Ba3Ce2O6 (space group C2/m); HSE; max abs(m) in Ce atomic spheres 0.90 Bohr magnetons
triclinic FeIn2TeSe3 (space group P1); r2SCAN+rVV10; m* of holes at 3° from the a-axis 1.6 m_e; m*_h (22° off [111]) 10 m_e; m*_h (13° off [01−1]) 40 m_e
MoSnSb (space group Fddd); r²SCAN; average interband ε₂ between 800 and 2500 nm 28
orthorhombic BaMg5Sn2 (space group Immm); r²SCAN; Bader volume averaged over Ba sites 31.3 Å^3; Bader volume averaged over Mg sites 13.2 Å^3; Bader volume averaged over Sn sites 58.2 Å^3
hexagonal Pd3Cu3Ag (space group P6_3/m); r²SCAN; ⟨q_Bader⟩(Pd) -0.20 e; ⟨q_Bader⟩(Cu) 0.20 e; ⟨q_Bader⟩(Ag) -0.01 e
triclinic C16H12Ag2N8 (space group P-1); r2SCAN+rVV10 shifted to the HSE06 gap; n at 589 nm along the indicatrix axis 30° from the crystallographic c axis 1.59; principal refractive index at 589 nm (58° from a) 1.95; refractive index n at 33° from [010] (λ = 589 nm) 2.00
orthorhombic Ba2AgF6 (space group Cmce); r²SCAN; effective hole mass along the crystallographic c axis 2.5 m_e; hole effective mass along b 2.7 m_e
tetragonal ordered Ba0.5Sr0.5S (space group P4/mmm); HSE; calculated VBM–CBM gap 3.22 eV
tetragonal Ti2V2Rh (space group I4/mmm); r²SCAN; interband part of Im ε(ω) at a photon energy of 0.5 eV 91; interband part of Im ε(ω) at a photon energy of 0.75 eV 69; interband part of Im ε(ω) at a photon energy of 1 eV 57; interband part of Im ε(ω) at a photon energy of 1.25 eV 41; interband part of Im ε(ω) at a photon energy of 1.5 eV 33; interband part of Im ε(ω) at a photon energy of 2 eV 25
rhombohedral NaNi3(CO3)4 (space group R32); r2SCAN+U; volume per atom 9.8 Å³ per atom
cubic VMnCoRu (space group F-43m); r²SCAN; real permittivity ε′ at 633 nm 22; imaginary part of the relative permittivity at 633 nm 41
orthorhombic LaRh2Al3 (space group Cmcm); r²SCAN; volume per atom 18.4 Å³ per atom